We ran RPBE//rev-vdW-DF2 on the elementary step chain-C6* → CCCC* + C2* over Mo(321) (chain-C6: a chain of bare carbon atoms) (remark: not checked against measurements) and found that its Δ<sub>r</sub>E for separately adsorbed species is -0.64 eV.
When Me-amd* + HCOOH* → HMe-amd* + HCOO* on the Ir(111) surface (HMe-amd: N,N'-dimethylacetamidine, Me-amd: N,N'-dimethylacetamidinate) is calculated with RPBE//rev-vdW-DF2 (remark: not checked against measurements), the Δ<sub>r</sub>E for separately adsorbed species is 0.02 eV.
When the reaction SiMe3(NMe2) → SiMe3* + NMe2* (SiMe3(NMe2) = (dimethylamino)trimethylsilane) on W(110) surface covered by half a monolayer of oxygen on triply coordinated sites in a (2×1) pattern (A = 1.13 nm² per cell) is calculated with rev-vdW-DF2//r²SCAN+rVV10 (remark: not checked against measurements), the ΔE, separated reactants → adsorbed products is -1.27 eV.
We ran optB88-vdW//r²SCAN+rVV10 on the reaction RuCp2 → Ru(C5H5)* + C5H5* (RuCp2 = bis(cyclopentadienyl)ruthenium) on amorphous HfO<sub>2</sub> surface with an OH density of 6.7 nm⁻² (A = 1.19 nm² per cell) (remark: not checked against measurements; one patch of a glass that a learned potential made) and found that its ΔE, separated reactants → adsorbed products is 0.85 eV.
We ran RPBE//rev-vdW-DF2 on the reaction Ni(PF3)4* → Ni(PF3)3* + PF3* on Al/Ni-terminated NiAl(110) precovered with 4.9 Al(CH3) per nm² (in-plane cell area 1.64 nm²) (remark: this method puts whole depositions too far uphill) and found that its Δ<sub>r</sub>E for separately adsorbed species is 0.86 eV.
When decomposition of adsorbed CH<sub>2</sub>CO to adsorbed CH<sub>2</sub> and adsorbed CO on the Rh(111) surface is calculated with rev-vdW-DF2 (remark: not checked against measurements), the Δ<sub>r</sub>E for separately adsorbed species is -0.77 eV.
We ran rev-vdW-DF2//r²SCAN+rVV10 on the reaction MoO2Cl2 → MoO2Cl* + Cl* at a full inhibitor layer of butylphosphonic acid (bound by BuPO3H2 → PC4H10O3* + ½ H2; 5.7 per nm²), less one molecule per cell, on clean (0001) facet of Ru (A = 1.57 nm² per cell) (remark: not checked against measurements; the reference layer relaxed to a lower form) and found that its ΔE, separated reactants → adsorbed products is -1.81 eV.
When the etch step (*Ge)(*GeF)(*Si)SiF + F2(g) → (*Ge)(*Si)SiF2 + *GeF2 (F2 breaking the Si-Ge dimer bond) on Si<sub>0.5</sub>Ge<sub>0.5</sub>(100)-(2×1) with one F per dimer atom (initial bond lengths at one Si site: Si–F 1.59 Å, Si–Si 2.36 Å, Si–Ge 2.39 and 2.47 Å, cell area 1.22 nm²) is calculated with r²SCAN+rVV10 (remark: not checked against measurements; one random arrangement of the alloy), the reaction energy ΔE<sub>r</sub> from the isolated reactants to the product is -7.78 eV.
When the reaction nPrCOOH → C4H7O2* + H* (by O-H scission, opening one of the surface's Si-O bonds; nPrCOOH = butanoic acid) on methylated amorphous SiO<sub>2</sub> as a model for SiOCH, with 2.8 Si–CH<sub>3</sub> nm⁻² and 1.4 OH nm⁻² (A = 1.45 nm² per cell) is calculated with r²SCAN+rVV10 (remark: not checked against measurements; one patch of a glass that a learned potential made; the slab may have a lower form), the ΔE, separated reactants → adsorbed products is -0.06 eV.
We ran optB88-vdW//rev-vdW-DF2 on CH<sub>3</sub>CH<sub>2</sub>OH(ads) → CH<sub>3</sub>CHOH(ads) + H(ads) on the Cu(111) surface (remark: not checked against measurements) and found that its Δ<sub>r</sub>E for separately adsorbed species is 0.97 eV.
When OH* + * → H* + O* on Co(0001), with * a surface site is calculated with rev-vdW-DF2 (remark: not checked against measurements), the Δ<sub>r</sub>E for separately adsorbed species is -0.31 eV.
We ran RPBE//rev-vdW-DF2 on the fragmentation of cyclo[C(CH<sub>2</sub>CH<sub>3</sub>)(SiH)CHCHCHCH] into EtCp and SiH (all species adsorbed) on the (100) plane of delta-phase Ni<sub>2</sub>Si (Ni termination, axes ordered b < a < c) (remark: not checked against measurements) and found that its Δ<sub>r</sub>E for separately adsorbed species is -0.16 eV.
When H loss from cyclo[CH<sub>2</sub>CH<sub>2</sub>CH<sub>2</sub>CH<sub>2</sub>CH]* to the surface, giving cyclo[CH<sub>2</sub>CH<sub>2</sub>CH<sub>2</sub>CHCH]* + H*, on Co/Si-terminated CoSi<sub>2</sub>(110) is calculated with optB88-vdW//rev-vdW-DF2 (remark: not checked against measurements), the Δ<sub>r</sub>E for separately adsorbed species is -0.13 eV.
We ran optB88-vdW//rev-vdW-DF2 on the reaction AlH3* + CuI* → AlH3I* + Cu* on Al-terminated θ-CuAl2(001) (remark: this method puts whole depositions too far uphill; the surface itself rearranges) and found that its Δ<sub>r</sub>E for separately adsorbed species is 0.10 eV.
When the reaction Mo(MeCp)(CO)2(NO) → O* + C8H7MoNO2* (Mo(MeCp)(CO)2(NO) = dicarbonyl(methylcyclopentadienyl)(nitrosyl)molybdenum) at a full inhibitor layer of acetylacetone (enol) (bound by Hacac → C5H7O2* + ½ H2; 3.4 per nm²), less one molecule per cell, on clean TiN(100) surface (A = 1.78 nm² per cell) is calculated with r²SCAN+rVV10 (remark: not checked against measurements), the ΔE, separated reactants → adsorbed products is -3.27 eV.
When the conversion of RhH(PF<sub>3</sub>)<sub>4</sub>* + H* to Rh(PF<sub>3</sub>)<sub>4</sub>* + H<sub>2</sub>* on the Si-terminated (011) slab of RhSi in the MnP structure (unit cell with b < a < c) is calculated with rev-vdW-DF2 (remark: this method puts whole depositions too far uphill), the Δ<sub>r</sub>E for separately adsorbed species is -0.40 eV.